Computed values

DFT (LDA) run on wurtzite-type Al0.67Sc0.33N with boron substituted on 8.33% of the cation sites, (0001) film at 0% biaxial strain, one quasi-random Al28Sc16B4N48 cell (remark: not checked against measurements) finished: low-frequency dielectric constant for E ⊥ c, clamped cell = 10.55, static dielectric constant along c at fixed strain = 18.35
r2SCAN+rVV10 run on P42/nmc tetragonal Hf0.5Zr0.5O2 containing 6.25% cerium on the metal sites, stress-free, one quasi-random Hf15Zr15Ce2O64 cell finished: volume per cation site = 33.68 Å^3
ωB97M-V//ωB97X-D3(BJ) run on WOI + O channel of gas-phase WO2I dissociation (remark: not checked against measurements) finished: bond dissociation energy D_0 = 6.97 eV
HSE06 on r2SCAN geometries run on a-InGaZnO (In:Ga:Zn = 3:1:1), In atom (neighbours O at 2.13, 2.14, 2.17, 2.19, 2.29 and 2.37 Å; nearest metal In at 3.32 Å; 3.05 Å from the defect) at interstitial H (charge +1; as a hydroxyl; nearest metals Zn at 2.5 Å, In at 2.7 Å, Zn at 2.7 Å, In at 2.8 Å and Zn at 2.8 Å) (remark: such values missed their lab check, which had only other elements; a learned potential made the glass) finished: ¹¹⁵In NMR quadrupolar coupling parameter C_Q = 170 MHz, electric-field-gradient (EFG) asymmetry η = 0.78
DD-RSH-CAM run on rutile (titanium dioxide), magnesium in an interstitial position (Mg_i) (remark: a lower state may be missing; this method missed its lab check on levels) finished: ZPL energy for hole capture by the +1 charge state = 3.52 eV, Franck–Condon shift for hole capture at charge +1 = 1.12 eV, mean phonon energy ħω for hole capture at q = +1 = 83 meV, lower bound on the Huang–Rhys factor S for hole capture in charge state +1 = 13.6, classical nonradiative hole-trapping barrier (defect charge +1 before capture) = 1.28 eV, free-to-bound emission peak (radiative hole capture, initial q = +1) = 2.40 eV
RPBE//r2SCAN+rVV10 run on Ir (111), bare, full inhibitor layer of aniline (bound by aniline → aniline*), 1.59 nm² cell, 1.3 molecules per nm² (remark: r2SCAN+rVV10 missed its lab check on layers' densities and losses; one more molecule would fit) finished: average reaction energy per molecule = -0.05 eV, ΔE for re-adding the most weakly bound molecule to the layer = 0.24 eV
r2SCAN with HSE06 band edges run on diamond (carbon), palladium substitutional (Pd_C) finished: maximum stable charge state = 2 e
LAK run on LuNiSn4 in Cmmm, r2SCAN structure, axes a < c < b finished: ballistic-limit conductance per cross-sectional area, current crossing the (001) plane = 0.408 ×10¹⁵ S/m², ballistic-limit conductance per cross-sectional area, current crossing the (100) plane = 0.473 ×10¹⁵ S/m², ballistic-limit conductance per cross-sectional area, current crossing the (010) plane = 0.192 ×10¹⁵ S/m², ballistic-limit conductance per cross-sectional area, current crossing the (110) plane = 0.470 ×10¹⁵ S/m², ballistic-limit conductance per cross-sectional area, current crossing the (101) plane = 0.427 ×10¹⁵ S/m², ballistic-limit conductance per cross-sectional area, current crossing the (011) plane = 0.405 ×10¹⁵ S/m²